{"compound": "zinc blende ZnSe", "system": "selenium-site bismuth, dopant-favourable growth limit, (Δμ_Bi, Δμ_Se) = (0, -1.7) eV with respect to the elements", "method": "r²SCAN with HSE06 band edges", "remark": "not checked against measurements", "formation energy at the VBM for charge state +2 [eV]": 0.83, "formation energy at the VBM for charge state +1 [eV]": 0.88, "formation energy at the VBM for charge state 0 [eV]": 1.62, "formation energy at the VBM for charge state -1 [eV]": 2.93, "defect formation energy at mid-gap [eV]": 1.62}